Calculated properties

C (Fd-3m), Cd on C's site, charge -2, no free-carrier scattering, 1e20 defects/cm³ / HSE06 (partly with r2SCAN force constants) + T-matrix and Boltzmann transport (remark: the same calculation in r2SCAN missed its lab check on dopants that give free carriers; from a small supercell, whose images affect the defect strongly) / average rate of phonon scattering by defects at 4 THz: 9.8 ns⁻¹ / average rate of phonon scattering by defects at 6 THz: 1200 ns⁻¹ / average rate of phonon scattering by defects at 8 THz: 97 ns⁻¹ / average rate of phonon scattering by defects at 12 THz: 58 ns⁻¹ / average rate of phonon scattering by defects at 16 THz: 110 ns⁻¹ / average rate of phonon scattering by defects at 24 THz: 120 ns⁻¹
HfZrO₄ (#7), copper-for-hafnium substitution, polar orthorhombic phase, Hf and Zr in alternate (001) planes, charge +2, spin 3/2, about C1 symmetry, nucleus: Cu with 4 O at 1.80 to 1.87 Å, part of the defect, 2.78 Å from the atom with the most spin / PBEsol on HSE06 geometries (remark: a lower, rearranged state exists) / integrated spin magnetization in the atom's Voronoi volume: 0.021 electrons